Simulation summary

Compound  System  Theory  Remark  Result
amorphous SiO₂ surface bearing 4.1 OH groups per nm²  reaction O-H* + CoCp(CO)2 → O-Co(CO)2* + CpH (CoCp(CO)2 = dicarbonyl(cyclopentadienyl)cobalt) at a full inhibitor layer of bis(dimethylamino)dimethylsilane (bound by SiMe2(NMe2)2 + H* → SiC4H12N* + C2H7N; 2.1 per nm²), less one molecule per cell,, 1.45 nm² surface unit cell  r2SCAN+rVV10  one patch of a glass that a learned potential made; the reference layer relaxed to a lower form; the slab has a lower form  net Bader charge of the reacting O atom at the TS -1.47 e; net Bader charge of the reacting H atom at the TS 0.43 e; net Bader charge of the reacting Co atom at the TS 0.81 e; net Bader charge of the reacting C atom at the TS -0.16 e
clean (110) facet of W  H2 adsorbed on a full inhibitor layer of 1-hexyne (bound by BuCCH → C6H9* + ½ H2; 5.4 per nm²), cell footprint 1.48 nm², gas pressure set to 10 Pa  transition-state theory on r2SCAN+rVV10  this method missed its lab check on layers' densities and losses  log10(equilibrium coverage) of the molecularly adsorbed species at 250 °C, as a fraction of sites and with reactions neglected -9.0